crystal & symmetry & case & method & remark & result \\
\hline
bare W(110) versus amorphous Si$_{3}$N$_{4}$ with surface densities of 4.3 nm⁻² NH$_{2}$ and 4.3 nm⁻² NH & - & initial uptake of MoO2Cl2 after the inhibitor dichlorodimethylsilane (100 Pa; a full layer wherever it stays), 10 Pa precursor partial pressure & transition-state theory on r²SCAN+rVV10 (no better than guessing on published processes) & this method missed its lab check on sticking probabilities; first steps on ideal surfaces, not a film's selectivity; one patch of a glass that a learned potential made; the slab has a lower form; this approach missed its lab check on selectivity; uptake on W(110) may be too high & log10 of the uptake rate ratio of W(110) to Si$_{3}$N$_{4}$ at 250 °C 10.1; log10 of the uptake rate ratio of W(110) to Si$_{3}$N$_{4}$ at 400 °C 9.1; log10 of the uptake rate ratio of W(110) to Si$_{3}$N$_{4}$ at 550 °C 8.4 \\
amorphous In-Ga-Zn-O (In:Ga:Zn = 2:2:1) & - & O atom (bonded to 1 In and 2 Ga; to 2 In and 2 Ga without the defect; 1.64 Å from the defect) at interstitial H (charge -1; as a hydroxyl; nearest metals Zn at 2.4 Å, Ga at 2.5 Å, In at 2.5 Å, In at 3.0 Å and Ga at 3.2 Å) & LAK on r²SCAN geometries & such values missed their lab check; a learned potential made the glass; it may ionize in a larger cell; metals trap two of the electrons, and in HSE06 such forms are almost never as stable as charge +1; the sign means little, as η is near 1 & nuclear quadrupole coupling constant C_Q of ¹⁷O 3.67 MHz \\
freestanding (001)-oriented Hf$_{0.5}$Zr$_{0.5}$O$_{2}$ thin film 6 cation layers thick, cut from the ferroelectric orthorhombic Pca2_1 phase & - & polar along c, Hf and Zr ordered in alternate layers, positive face with 1 adsorbed H$_{2}$O minus 1 H⁺, negative face with 1 adsorbed H$_{2}$O plus 1 H⁺, all per 26 Å² & one-shot HSE06 on r²SCAN+rVV10 orbitals and geometries & not checked against measurements; sensitive to the arrangement of H; the k-mesh can miss a band edge & bulk-referenced electron affinity (positive polarization face) 1.78 eV; bulk-based EA of the negatively polarized surface 0.69 eV \\
(0001) surface of β-Si$_{3}$N$_{4}$ with NH$_{2}$ and NH coverages of 6.0 and 6.0 nm⁻² & - & surface N atom (bonded to 2 H and Si, and to Al of the adsorbate; donating an H bond to N; level with the adsorbate-free surface's top heavy atom; one of 2 alike) beside the adsorbed product of the step N-H* + AlEt3 → N-AlEt2* + C2H6, θ = 0.67 nm⁻² & r²SCAN+rVV10 & the product may have lower forms & N–H bond length 1.02 Å; N–Si bond length 1.77 Å; substrate–adsorbate bond distance d(N–Al) 2.31 Å; H···N distance as donor D in D–H···N 2.22 Å \\
production of OH⁻ plus Cr(OH) by dissociative attachment of a free electron to vapor-phase Cr(OH)$_{2}$ & - & - & ωB97M-V//ωB97X-D3(BJ) & not checked against measurements & thermodynamic threshold (T = 0 K) 2.39 eV \\
a C dangling bond (backed by three Si, a C adatom over a second-layer C) with added F near the interface of SiO2 on the polar faces of 4H-SiC & - & 0.4 Å into the amorphous SiO2 from interface 1, the Si face, (0001), of 4H-SiC against SiO2 & HSE06 hybrid DFT & one site in one model; the site was built around H, so may be tight; a lower structure may be missing; not checked against measurements & binding energy of F relative to a free F atom (positive if bound), charge state 0 before and after binding 4.76 eV; binding energy with respect to free atomic fluorine (positive when bound) for E$_{F}$ at the valence band edge of 4H-SiC 2.27 eV; binding energy relative to an isolated F atom with the Fermi level at midgap of 4H-SiC (positive = bound) 3.84 eV; binding energy with respect to free atomic fluorine for a Fermi level at the 4H-SiC conduction-band edge (positive means favourable) 4.76 eV \\
amorphous In-Ga-Zn-O (In:Ga:Zn = 1:1:2) & - & O atom (of a hydroxyl; neighbours Zn at 2.03 Å (which has 4 O), Zn at 2.07 Å (4 O), In at 2.27 Å (6 O); H at 0.988 Å; 0.99 Å from the defect) at interstitial H (charge +1; as a hydroxyl; nearest metals Zn at 2.2 Å, Zn at 2.5 Å, Zn at 2.5 Å, In at 2.7 Å and Zn at 3.1 Å), 1 eV line broadening, absolute energy scale set by the measured peak of ZnO & r²SCAN with half a core hole & such values missed their lab check; a learned potential made the glass & O K-edge absorption onset at a cross section of 0.25 Mb 533.97 eV; normalized first moment of the O K-edge XAS spectrum over 528–548 eV 539.80 eV; energy of the absorption maximum in the single-peaked O K-edge spectrum 539.4 eV \\
bixbyite indium sesquioxide & Ia$\bar{3}$, No. 206 & Sn$_\text{In}$–V$_\text{In}$ pair, charge -2, on the In site with 6 O at 2.18 Å and the In site with 6 O at 2.13 to 2.23 Å, atom: Sn with 6 O at 2.01 to 2.20 Å, part of the defect & r2SCAN meta-GGA & - & ground-state q$_{Bader}$(Sn) 2.48 e \\
InGaZnO$_{4}$ (amorphous, low density, 5.24 g/cm³) & - & Zn atom (neighbours O at 1.94, 1.95, 1.98 and 2.17 Å; nearest metal In at 3.10 Å; 2.6 Å from the defect) at interstitial H (charge +1; as a hydroxyl; nearest metals Ga at 2.5 Å, Ga at 2.6 Å, Zn at 2.6 Å, In at 2.7 Å and Ga at 2.9 Å) & r2SCAN meta-GGA & not checked against measurements; a learned potential made the glass; without the cell's charged background, about 0.2 eV higher per unit of positive charge; with the core hole its sign may differ & Zn 1s binding energy shift without final-state effects, relative to the Zn average in the defect-free film 0.26 eV; initial-state Zn 1s core-level shift (CLS) from the same atom's binding energy in the pristine structure 0.65 eV \\
amorphous In-Ga-Zn-O (In:Ga:Zn = 2:3:1) & - & In atom (bonded to 6 O; 2.64 Å from the defect) at interstitial H (charge +1; as a hydroxyl; nearest metals Ga at 2.6 Å, In at 2.6 Å, Ga at 2.7 Å, In at 2.8 Å and In at 3.0 Å) & LAK on r²SCAN geometries & such values missed their lab check, which had only other elements; a learned potential made the glass & ¹¹⁵In nuclear quadrupole coupling constant (C_Q) 187 MHz \\
zinc-blende GaAs & F-43m & Ge on As's site, in its lowest form at each charge & DD-r²SCAN & - & isotropic elastic dipole in charge state -1 with the Fermi level at the VBM (positive for lattice expansion) 0.7 eV \\
the gas-phase dissociative electron attachment e⁻ + CClBr → CCl⁻ + Br & - & - & CCSD(T)//ωB97X-D3(BJ) & not checked against measurements & thermodynamic threshold (T = 0 K) 1.42 eV \\
the gas-phase reaction ZnMe(vinyl) → ZnMe + vinyl & - & - & a collision-limit estimate on PBE0-D3(BJ) & not checked against measurements & common logarithm of an upper bound on the high-pressure-limit rate constant in s⁻¹ at 200 °C -17.7; common logarithm of an upper bound on the high-pressure-limit rate constant in s⁻¹ at 300 °C -11.5; common logarithm of an upper bound on the high-pressure-limit rate constant in s⁻¹ at 400 °C -7.1 \\
elementary step c-(CH$_{2}$CHCHCHCHCH)* → C$_{6}$H$_{6}$* + H* over Ru(10$\bar{1}$5) & - & - & RPBE//rev-vdW-DF2 & not checked against measurements & reaction energy for separately adsorbed reactants and products -0.33 eV \\
single Ru atom adsorbed on the Cu(100) surface at 1/4 ML I coverage & - & - & r²SCAN+rVV10 & this method missed its lab check on metal adatoms; the added element's arrangement is assumed & E$_{b}$ of the adatom relative to the free atom (negative = bound) -4.095 eV \\
amorphous SiO2 with 4.1 Si-CH3 per nm² & - & MoCl5 adsorbed, 1.45 nm² cell & rev-vdW-DF2//r²SCAN+rVV10 & not checked against measurements; one patch of a glass that a learned potential made; the slab may have a lower form & molecular adsorption energy (negative if bound) -0.47 eV \\
anatase TiO$_{2}$:Mg (1 Mg replacing Ti, 1 O vacancy, 16-formula-unit cell) & - & most stable configuration found, fully relaxed cell & HSE06 on r²SCAN+rVV10 geometries & the same calculation in r2SCAN+rVV10 missed its lab check; these methods wrongly put other TiO2 phases below rutile & E$_{rel}$ (rutile reference) -77.2 meV per formula unit \\
non-crystalline SiCN hydrogenated to 39 at.% H (cell formula Si$_{36}$N$_{22}$C$_{28}$H$_{54}$) & - & reaction Si-CH3 + H2S → Si-SH + CH4 of one molecule with one Si-CH3 bond, attack on Si (linked to 1 H, 3 C) with C leaving (linked to 3 H, 1 Si, at 105°/113°/114° to the breaking bond), for one representative linkage of 1.87 Å & transition-state theory on r²SCAN+rVV10 & not checked against measurements; the glass is a bond-switching model; the highest of 2 saddles; no tunnelling or back reaction & log10(A/s⁻¹) at 25 °C (ZPE term included in A) 13.7; lg k at 400 °C (rate constant k in s⁻¹, reactant molecule already beside the bond) -3.4; reaction rate per bond at 400 °C in equilibrium with a gas reservoir at 1 bar (log10 of the value in s⁻¹) -9.3; log10(A/s⁻¹) at 400 °C (ZPE term included in A) 13.7; lg k at 900 °C (rate constant k in s⁻¹, reactant molecule already beside the bond) 3.9; reaction rate per bond at 900 °C in equilibrium with a gas reservoir at 1 bar (log10 of the value in s⁻¹) -2.5 \\
an isolated pair of neutral Ti and Zn atoms & - & lowest electronic state found, relative to the separate atoms & scalar-relativistic CCSD(T) & not checked against measurements & interaction energy ΔE$_{int}$ at 1.8 Å 4.296 eV; interaction energy ΔE$_{int}$ at 2 Å 2.143 eV; interaction energy ΔE$_{int}$ at 2.2 Å 1.097 eV; interaction energy ΔE$_{int}$ at 2.4 Å 0.645 eV \\
one Hf atom on substrate-free monolayer 1H-MoSe$_{2}$ with one vacant Mo site & - & - & HSE06+rVV10 on r²SCAN+rVV10 geometries & not checked against measurements; a trap on the path costs more to leave; leaving the opening costs more; this method shows no barrier at that structure & penetration barrier through the sheet from the landing site -0.07 eV \\
the gas-phase reaction BH2(OH) → BH(OH) + H & - & - & ωB97M(2)//PBE0-D3(BJ) & not checked against measurements & bond dissociation enthalpy at 298 K 436.2 kJ/mol \\
amorphous Al2O3 with 7.2 OH per nm² & - & reaction OH* + phenol → OPh* + H2O, 1.11 nm² cell & HSE06-D3(BJ)//r²SCAN+rVV10 & not checked against measurements; one patch of a glass that a learned potential made; other bonds change too; the slab has a lower form & net reaction energy with reactants and products at infinite separation -0.72 eV; energy of desorption of the volatile product 0.04 eV \\
reaction Co(tmeda)Cl2* + SiCl3* → Co(tmeda)Cl* + SiCl4* on Co/Si-terminated CoSi(100) & - & tmeda: tetramethylethylenediamine & harmonic transition-state theory on r²SCAN+rVV10//rev-vdW-DF2 & the same calculation in rev-vdW-DF2 missed its lab check on barriers; the saddle has no imaginary mode on a rigid slab; the energy of spin polarization is rev-vdW-DF2's; may be too high, as its change with spin is borrowed; the barrier may be far too high, as the path may not begin at the reactant's lowest pose; the slab's lower magnetic state isn't used & log10 k$_{b}$ (s⁻¹ per site, unit coverages) at 300 °C 6.4 \\
elementary step N(CH$_{3}$)$_{2}$* + NH$_{3}$* → HN(CH$_{3}$)$_{2}$* + NH$_{2}$* on N/Ti-terminated TiN(100) & - & - & rev-vdW-DF2 & - & nitrogen-hydrogen distance in the activated complex (bond being broken) 1.31 Å; d$_{TS}$(N-H), forming bond 1.30 Å; ν$_{imag}$ of the transition state (magnitude, slab frozen) 981 1/cm; net adsorbate charge at the transition state from Bader analysis -0.60 e; ΔE$_{ZPE}$‡ for the forward reaction -0.09 eV \\